Computed values

formula; case; functional; result
the fourth transition state in the aqueous cleavage of the Ge-O bond of Ge(OH)-OGeOH (a cluster model of GeO) by HF with H3O⁺; "3 further explicit waters, etchant at 1 mol/L, its parts already together, associative path; at this point: Ge-O forms and Ge-O breaks"; B3LYP-D4/C-PCM; "Ge–O distance to the leaving group 3.460 angstrom; imaginary frequency magnitude 32 cm-1; length of the forming Ge–O bond 2.078 angstrom; attack angle relative to the bond to the leaving group 146 degrees"
third intermediate in the aqueous cleavage of the Ge-O bond of Ge(OH)F2-OSiH3 (a cluster model of SiGe's oxide) by water; "3 further explicit waters, in pure water, associative path; at this point: adduct"; B3LYP-D4/C-PCM; Ge–O distance to the leaving group 1.879 angstrom
the first transition state in the aqueous cleavage of the Ge-O bond of Ge(OH)3-OGe(OH)3 (a cluster model of GeO2) by HF2⁻; "no further explicit waters, etchant at 1 mol/L, associative path; at this point: Ge-F forms"; B3LYP-D4/C-PCM; "Ge–O distance to the leaving group 1.787 angstrom; imaginary frequency magnitude 67 cm-1; length of the forming Ge–F bond 2.277 angstrom; attack angle relative to the bond to the leaving group 84 degrees"